Compound, Case, Method, Remark, Initial-state O 1s binding energy relative to the average for oxygen in the defect-free film [eV], Defect-induced initial-state shift in the O 1s binding energy of the same atom [eV]
underdense amorphous InGaZnO4 of density 5.24 g/cm³, "O atom (bonded to 1 In, 1 Ga and 1 Zn; to 1 In, 1 Ga and 2 Zn without the defect; 3.37 Å from the defect) at an O vacancy holding two H (charge +2; as one H on metal and a hydroxyl; the missing O was bonded to 2 In and 1 Ga; nearest metals Ga at 1.8 Å, In at 2.3 Å, In at 2.4 Å, Ga at 3.2 Å and In at 3.4 Å)", r2SCAN meta-GGA, "not checked against measurements; a learned potential made the glass; without the cell's charged background, about 0.2 eV higher per unit of positive charge; with the core hole its sign may differ", -0.22, -0.07